First-principles data

## CSi3 in P-4m2, silicon-site arsenic (As(Si)) (next to 4 Si), +1.2% biaxial strain in the (001) plane, 1/24 doping
rev-vdW-DF2 results
substitution energy: 0.01 eV

## BInSb2 in P-4m2, indium-site germanium (Ge(In)), on 1 of 8 sublattice sites
r²SCAN results
substitution energy: 0.73 eV

## CaF2Na2O in P4/mmm, sodium-site cadmium (Cd(Na)), on 1 of 8 sublattice sites
GGA-PBEsol results
remark: doubtful: it includes the strain energy of another functional's geometry
substitution energy: 2.42 eV

## WMoN2 in P63/mmc, Mn substituting for W, 1 in 8
GGA-PBE results
substitution energy: -0.45 eV

## BaMg2Bi2 in P-3m1, Te substituting for Bi, 1 in 12
AM05 results
remark: doubtful: it includes the strain energy of another functional's geometry
substitution energy: -0.51 eV

## Mg2O5Zn3 in R3m, zinc-site aluminum (Al(Zn)) (site 2 of 3), on 1 of 9 sublattice sites
PET-OMat-S (machine-learned potential) results
substitution energy: -2.62 eV

## CdTe in I-4m2, cadmium-site silver (Ag(Cd)), +0.75% biaxial strain in the (001) plane, 1/16 doping
GGA-PBEsol results
substitution energy: 1.18 eV

## MoN2Ta in P3m1, nitrogen-site carbon (C(N)) (site 2 of 4), on 1 of 16 sublattice sites
r2SCAN+rVV10 results
remark: doubtful: it includes the strain energy of another functional's geometry
substitution energy: 0.48 eV